Simulation summary

When an Al-for-Si substitution (Al$_{\mathrm{Si}}$) in Co$_3$Si$_2$ [#164] (1 in 12) is calculated with r2SCAN+SOC, the substitutional energy is 0.90 eV.
We ran PET-OMat-S (machine-learned potential) on a Bi-for-Sn substitution (Bi$_{\mathrm{Sn}}$) (site 2 of 2) in HfNbSn$_2$S$_8$ [#156] (1 in 6) (remark: doubtful: it includes the strain energy of another functional's geometry) and found that its substitutional energy is 1.36 eV.